Computed values

Crystal  Space group  System  Theory  Remark  Defect formation enthalpy ΔH_f [eV]
Ca2Pt3PdSi4  C222  neutral Pd antisite on the Pt site (PdPt) (4-fold site), 30-site supercell, all Δμ = 0 relative to the elemental phases  SCAN+rVV10  doubtful: it includes the strain energy of another functional's geometry  0.64
ordered Cd0.75Zn0.25S0.75Te0.25  P3m1  neutral Te antisite on the S site (TeS) (next to 4 Cd), 32-site supercell, all Δμ = 0 relative to the elemental phases  optB88-vdW  doubtful: it includes the strain energy of another functional's geometry  1.17
BaAuZn2Ga  I4mm  neutral interstitial Ga (Ga_{i}), 25-site supercell, all Δμ = 0 relative to the elemental phases  r²SCAN+D4  -  1.02
Y3Cu2Al  P4/mmm  neutral Y vacancy (VY) (14-fold site), 24-site supercell, all Δμ = 0 relative to the elemental phases  HSE06 hybrid DFT  doubtful: it includes the strain energy of another functional's geometry  1.86
Ba2LaTi2O7  I4/mmm  neutral Ba vacancy (VBa), 24-site supercell, all Δμ = 0 relative to the elemental phases  HSE06 hybrid DFT  doubtful: it includes the strain energy of another functional's geometry  1.05
MnFe15  Pm-3m  neutral Fe vacancy (site 2 of 4), 32-atom cell, Fe-rich  SevenNet-0 (machine-learned potential)  -  1.39
Y6As5Bi  C2/m  neutral H in an interstitial position (H_{i}), 36-site supercell, all Δμ = 0 relative to the elemental phases  GGA-PBEsol  -  0.79
Nb2Ge  I4/mcm  neutral N in an interstitial position (N_{i}), 24-atom host supercell, Nb-rich regime  MS-B86bl  doubtful: it includes the strain energy of another functional's geometry  -0.35